Q: What does PBEsol give for the band of the Si-O stretch of OH bonded to Si (mixed with the bend of OH bonded to Si; motion of the slab's own bonds; the higher in wavenumber of 2 such; one mode per cell) at the reacting site after the step O-H* + O-HfCl3* → (O)2HfCl2* + HCl (earlier: HfCl4 binds at O-H and loses Cl as HCl) on a-SiO2 surface at a coverage of 4.1 OH/nm² (1.5 nm² cell) (remark: such values missed their lab check in r2SCAN+rVV10; one small patch, and a learned potential made the glass; the product may have lower forms)?
A: The harmonic wavenumber is 1014 cm-1.